wurtzite GaN [P63mc], interstitial Co, charge +1, spin 1, about C3v symmetry, nucleus: Ga with 4 N at 1.94 to 1.95 Å, 4.06 Å from the atom with the most spin, mean of 3 alike
functional: HSE
remark: the isotropic part lacks core polarization
⁶⁹Ga A-tensor eigenvalue of least magnitude: 40.6 MHz
⁶⁹Ga principal hyperfine coupling constant (second largest in magnitude): 40.6 MHz
principal value of A(⁶⁹Ga) with the greatest magnitude: 47.7 MHz